Calculated properties

r2SCAN+U gives tetragonal MnNa2CsO4 (space group I-42m) an effective mass of electrons of 17.00 m₀.

r2SCAN+rVV10 predicts that triclinic C17H14O4 (space group P-1) has an effective mass of electrons of 2.60 m₀.

r2SCAN gives AgNb4O9(AsO4) (space group Cmcm) an effective mass of electrons of 1.10 m₀.

r2SCAN gives orthorhombic MnCa2N3 (space group Cmce) an effective mass of electrons of 1.60 m₀.

r2SCAN gives Na3Y(BO3)2 (space group P21/c) an effective mass of electrons of 0.57 m₀.

r2SCAN predicts that tetragonal AgGeBO4 (space group I-4) has an effective mass of electrons of 0.41 m₀.

r2SCAN gives rhombohedral Nb2Ti3Sr4O15 (space group R-3m) an effective mass of electrons of 0.62 m₀.

r2SCAN+rVV10 gives InGaBr4 (space group P2/c) an effective mass of electrons of 0.69 m₀.

r2SCAN predicts that orthorhombic Am3O4Br (space group Cmcm) has an effective mass of electrons of 5.10 m₀.

r2SCAN predicts that hexagonal WFeLa3O6S3 (space group P6_3/m) has an effective mass of electrons of 5.70 m₀.

r2SCAN gives orthorhombic TlFr2F3 (space group Cmcm) an effective mass of electrons of 0.53 m₀.

r2SCAN+rVV10 predicts that monoclinic C3H5N5O3Zn (space group Cc) has an effective mass of electrons of 2.60 m₀.

r2SCAN predicts that trigonal TiScSbO6 (space group P-31c) has an effective mass of electrons of 1.80 m₀.

r2SCAN+U predicts that monoclinic CoZnSi2O6 (space group C2/c) has an effective mass of electrons of 46.00 m₀.

r2SCAN+U predicts that orthorhombic CoFr2O3 (space group Cmcm) has an effective mass of electrons of 13.00 m₀.

r2SCAN+rVV10 gives monoclinic K2TeI6 (space group P2_1/c) an effective mass of electrons of 0.75 m₀.

r2SCAN+U predicts that trigonal UMgNaBr6 (space group P-31c) has an effective mass of electrons of 4.00 m₀.

r2SCAN+rVV10 predicts that rhombohedral In4CdAs4Se (space group R3m) has an effective mass of electrons of 0.03 m₀.

r2SCAN+rVV10 predicts that monoclinic C2H6N4NaO4P (space group C2/c) has an effective mass of electrons of 1.70 m₀.

r2SCAN+rVV10 predicts that C18H22N4O4 (space group P-1) has an effective mass of electrons of 4.90 m₀.

r2SCAN predicts that orthorhombic AgGaSe2O6 (space group Pnma) has an effective mass of electrons of 0.74 m₀.

r2SCAN predicts that monoclinic BiLaO4 (space group C2/c) has an effective mass of electrons of 0.47 m₀.

r2SCAN predicts that monoclinic KEuC2O6 (space group C2/c) has an effective mass of electrons of 13.00 m₀.

r2SCAN+rVV10 predicts that rocksalt RbH has an effective mass of electrons of 0.49 m₀.